isolated Cu atom on free-standing monolayer 1H-MoS$_2$ containing a tilt grain boundary of misorientation angle 21.8° made of 5- and 7-membered rings with S-S homoelemental bonds, initial adsorption site, periodic layer of 120 atoms per supercell / r²SCAN+rVV10 (remark: the cell has a second, opposite boundary) / highest filled level relative to the vacuum (on the atom's side): -5.50 eV / lowest empty level relative to the vacuum (on the atom's side): -5.44 eV
rocksalt LuS, structure optimized with r2SCAN / HSE06 / mean Fermi velocity: 11.4 ×10⁵ m/s
T-phase (P42/nmc) Hf$_{0.5}$Zr$_{0.5}$O$_2$ (001) film with 6 layers of metal ions and vacuum on both sides, hkl relative to a 3.6 Å × 3.6 Å × 5.2 Å cell, alternating Hf and Zr cation planes, each surface covered with 2 H$_2$O per 26 Å² cell / PBEsol on r²SCAN+rVV10 geometries (remark: not checked against measurements; it may have no barrier to the lower form; only metastable) / energy relative to the bulk monoclinic (P21/c) phase and free H2O at 0 K: 52.4 meV per cation
trigonal GeILa in #164, structure optimized with r2SCAN / r²SCAN + Boltzmann transport with a constant mean free path (remark: this method missed its lab check; without dispersion, so weakly bound layers or chains may lie too far apart; so anisotropic that a polycrystal's value can lie far from the mean; numerically unsure, as it hardly conducts in one direction) / ordinary weak-field Hall coefficient at 295 K (negative if electron-like) (field along a): -31.1 ×10⁻¹⁰ m³/C / ordinary weak-field Hall coefficient at 295 K (negative if electron-like) (field along c): -16.8 ×10⁻¹⁰ m³/C / ordinary weak-field Hall coefficient at 295 K (negative if electron-like) (averaged over directions): -26.3 ×10⁻¹⁰ m³/C
low-density a-InGaZnO$_4$ model with ρ = 5.53 g·cm⁻³, Zn atom (bonded to 4 O; 3.43 Å from the defect) at an O vacancy (charge +2; the missing O was bonded to 1 In, 1 Ga and 1 Zn; nearest metals Ga at 1.8 Å, Zn at 1.8 Å, In at 2.2 Å, Zn at 2.8 Å and Zn at 3.3 Å) / HSE06 on r²SCAN geometries (remark: such values missed their lab check; a learned potential made the glass) / quadrupole coupling C_Q of ⁶⁷Zn: 33.9 MHz
bare Cu(111) versus methylated amorphous SiO$_2$ (SiOCH model) with 2.8 Si-CH$_3$ per nm² and 1.4 OH per nm², initial uptake of RuO4 after the inhibitor CF3COOH (100 Pa; a layer with a one-molecule gap in each cell wherever it stays), p$_{precursor}$ = 10 Pa / transition-state theory on optB88-vdW//r²SCAN+rVV10 (no better than guessing on published processes) (remark: r2SCAN+rVV10 missed its lab check on sticking probabilities; first steps on ideal surfaces, not a film's selectivity; one patch of a glass that a learned potential made; the slab may have a lower form; this approach missed its lab check on selectivity; uptake on Cu(111) is rough; uptake on SiOCH may be too low) / log10 of the uptake rate on Cu(111) over that on SiOCH (150 °C): 12.0 / log10 of the uptake rate on Cu(111) over that on SiOCH (250 °C): 10.5 / log10 of the uptake rate on Cu(111) over that on SiOCH (350 °C): 9.5
alpha-quartz O$_2$Si, C dopant on an O site (CO), charge +2, atom: O with 1 C at 1.28 Å and 1 Si at 1.79 Å, 1.2 Å from the defect / PBEsol ΔSCF on r²SCAN geometries (remark: such values missed their lab check; less sure, as charge may have moved towards the hole) / core-level O 1s binding-energy shift (relative to the perfect crystal): 3.75 eV
wurtzite AlN in P63mc, N on Al's site, charge -3, spin 1/2, about C1 symmetry, nucleus: Al with 4 N at 1.79 to 1.89 Å, 1.79 Å from the atom with the most spin / HSE06 (remark: the isotropic part lacks core polarization) / isotropic ²⁷Al hyperfine coupling a: 51.2 MHz / axial ²⁷Al hyperfine coupling b (A∥ = a + 2b): 7.14 MHz
CCHCHCHC(C)CHC + O → CCHC(C)CHCHCC + OH reaction with all species adsorbed on Ru(0001) / optB88-vdW//rev-vdW-DF2 (remark: not checked against measurements) / reaction energy (each species adsorbed separately): 1.13 eV
stack of two identically oriented 1H-WS$_2$ monolayers with no lateral offset, layers pressed together at 4 GPa, registry given from bottom to top, anions as capital letters / HSE06-D3(BJ) on r²SCAN+rVV10 geometries (remark: not checked against measurements; sensitive to the layer spacing, which this method didn't relax) / energy (enthalpy) relative to AbA BcB stacking: 249.02 meV per unit cell
aqueous-phase substitution reaction [VOF$_2$(HF)(H$_2$O)$_2$]⁺ + HF → [VOF$_2$(HF)$_2$(H$_2$O)]⁺ + H$_2$O / LC-ωPBE-D3(BJ)/SMD//B3LYP-D4 with no outer waters (remark: not checked against measurements, and ωB97M-V/SMD's mean absolute error on binding constants is 8.1 log units) / log10 of the equilibrium constant at 25 °C: -11.1
isolated neutral Mg–Mg diatomic system, lowest state found, referenced to the free atoms / scalar-relativistic r²SCAN (remark: not checked against measurements) / interaction energy (2.4 Å apart): 0.996 eV / interaction energy (2.6 Å apart): 0.461 eV / interaction energy (2.8 Å apart): 0.153 eV / interaction energy (3 Å apart): -0.012 eV / interaction energy (3.25 Å apart): -0.103 eV
reaction SiCl2N(CH3)2* → SiClN(CH3)2* + Cl* on Si-terminated ZrSi2(021) (axes c < a < b) / RPBE//rev-vdW-DF2 (remark: the barrier may be too low, as DFT didn't follow the whole path) / activation barrier from the adsorbed reactant: 0.67 eV
the gas-phase ion-pair formation e⁻ + AuCl(PH3) → Au(PH3)⁺ + Cl⁻ + e⁻ / r²SCAN-D4//ωB97X-D3(BJ) (remark: not checked against measurements) / thermochemical threshold energy at 0 K: 7.62 eV
amorphous Si$_{44}$N$_{62}$H$_{26}$ (a model of SiN:H at 20 at.% H concentration), one H2O molecule, permeation bottleneck of one glass cell, within a ring comprising 9 silicon and 9 nitrogen atoms, nearest atom of the undisturbed matrix 1.7 Å from the centre, shortest contact 1.36 Å, H to H / transition-state theory on r²SCAN+rVV10 (remark: not checked against measurements; the glass is a bond-switching model; may hold only below about 10^1 Pa; for the intact gas, which may also react with the glass; uncertain by an order of magnitude or more; a real film may be far more permeable) / log10 of the permeability in mol/(m s Pa) (that cell's, dilute gas, 25 °C): -21.5
rutile TiO2 with 2 La for Ti and 1 O vacancy in 8 formula units, lowest arrangement found, (001) film at +2% biaxial strain, space group P1, the ideal rutile cell's axes a ≤ b / LDA (remark: the same calculation in r2SCAN+rVV10 missed its lab check; the rutile cell is partly reconstructed; r2SCAN+rVV10 missed a lab check of how strain shifts anatase's soft mode; undoped rutile TiO2 comes out much too soft) / soft-mode frequency along a: 181 cm-1 / soft-mode frequency along b: 181 cm-1 / soft-mode frequency along c: 134 cm-1 / soft-mode share of the ionic permittivity along a: 0.14 / soft-mode share of the ionic permittivity along b: 0.11 / soft-mode share of the ionic permittivity along c: 0.16
initially bare bixbyite Y2O3(111), after adsorbing 6.2 HCl per nm², 1.94 nm² cell / RPBE//r²SCAN+rVV10 (remark: a rebuilt layer, which a real surface needn't reach) / shift of the vacuum level from the unmodified surface (against the potential deep in the slab): 1.04 eV
cubic GaP, Cu in an interstitial position (Cu$_{\mathrm{i}}$) / DD-RSH-CAM (remark: a lower state may be missing; a less sure level; may be too deep; less sure for a partly filled d or f shell; this method missed its lab check) / transition level above valence band (+1/0): 2.19 eV / transition level below conduction band (+1/0): 0.13 eV
the gas-phase ion-pair formation e⁻ + InFBr → InF⁺ + Br⁻ + e⁻ / r²SCAN-D4//ωB97X-D3(BJ) (remark: not checked against measurements) / thermochemical threshold energy at 0 K: 8.05 eV
amorphous In-Zn-O with In:Zn = 1:1, O atom (neighbours In at 2.08 Å (which has 5 O), In at 2.11 Å (5 O), In at 2.28 Å (6 O), In at 2.49 Å (6 O)), pristine structure from quench run 1, 1 eV line broadening, absolute energy scale set by the measured peak of ZnO / r²SCAN with a full core hole (remark: such values missed their lab check; a learned potential made the glass) / onset of the O K-edge absorption (where the cross-section reaches 0.25 Mb): 531.27 eV / centroid of the O K-edge absorption (over 528 to 548 eV): 538.12 eV / peak energy of the O K-edge absorption (1st of 4 peaks): 532.9 eV / peak energy of the O K-edge absorption (2nd of 4 peaks): 535.1 eV / peak energy of the O K-edge absorption (3rd of 4 peaks): 537.9 eV / peak energy of the O K-edge absorption (4th of 4 peaks): 539.9 eV
the gas-phase reaction W(NMe2)6 → W(NMe2)5 + NMe2 / ωB97M-V//PBE0-D3(BJ) (remark: not checked against measurements) / bond dissociation enthalpy at 298 K: 211.9 kJ/mol / Gibbs energy of reaction at 298 K and 1 bar: 141 kJ/mol / Gibbs energy of reaction at 500 K and 1 bar: 94 kJ/mol / Gibbs energy of reaction at 700 K and 1 bar: 49 kJ/mol
diamond cubic Si in Fd-3m, Al on Si's site next to interstitial F, charge 0, atom: Si with 1 F at 1.69 Å and 3 Si at 2.33 Å, 1.7 Å from the defect / r²SCAN ΔSCF (remark: such values missed their lab check; one k-point can split like atoms by about 0.3 eV; the frozen core may make Si's shifts 10 to 20% too large) / core-level Si 2p binding-energy shift (relative to the perfect crystal): 1.30 eV / initial-state part of the Si 2p shift (relative to the perfect crystal): 1.08 eV / final-state (screening) part of the Si 2p shift (relative to the perfect crystal): 0.22 eV
ZB GaN containing 8.33% strontium and 8.33% titanium (cation basis), fully relaxed Ga$_{40}$Sr$_4$Ti$_4$N$_{48}$ supercell, one special quasi-random structure / r²SCAN+rVV10 / effective coordination number of Ga: 4.0 / mean bond length of Ga: 1.955 Å / effective coordination number of Ti: 3.9 / mean bond length of Ti: 1.928 Å / effective coordination number of Sr: 4.0 / mean bond length of Sr: 2.374 Å
amorphous indium gallium zinc oxide with an atomic ratio of In:Ga:Zn = 1:3:2, O atom (of a hydroxyl; neighbours Ga at 1.89 Å (which has 5 O), Ga at 1.94 Å (5 O); H at 0.987 Å; 0.99 Å from the defect) at an O vacancy holding two H (charge +2; as one H on metal and a hydroxyl; the missing O was bonded to 1 Ga and 3 Zn; nearest metals Ga at 1.7 Å, Zn at 2.1 Å, Zn at 2.2 Å, Zn at 2.7 Å and Ga at 3.0 Å) / r²SCAN ΔSCF (remark: a learned potential made the glass; includes a lasting rearrangement of the glass; without the cell's charged background, about 0.2 eV higher per unit of positive charge) / core-level O 1s binding-energy shift (relative to its element's mean in the defect-free film): 1.08 eV